First-principles data

When monoclinic NbTaSe2S2 in Pm, no. 6 ((2+2) SL) is calculated with r2SCAN+D3(BJ), the atomic volume is 20.9 Å³ per atom.
When orthorhombic PbInTi4 in Amm2, no. 38 ((1+1) SL) is calculated with DFT-r2SCAN, the mass density is 7.553 g/cm^3, the mean nearest-neighbour distance is 2.888 angstrom, the lattice constant a is 4.290 angstrom, the length of lattice vector b is 3.900 angstrom, the unit-cell edge length c is 13.49 angstrom and the avg. distance from Pb to its 10 NNs is 2.968 angstrom.
When rhombohedral GaRhMo3V3 in R3, no. 146 ((1+1) SL) is calculated with PET-OMat-S (machine-learned potential), the formation energy is -0.21 eV per atom.
When cubic Co4FeW in F-43m, no. 216 is calculated with DFT-r2SCAN, the density of electronic states g(E) within roughly 0.4 eV on either side of the Fermi level is 1.102 states/eV per atom, the spin polarisation in the vicinity of the Fermi level is -48.68 % and the largest single-site spin moment (m_max) is 2.752 μ_B.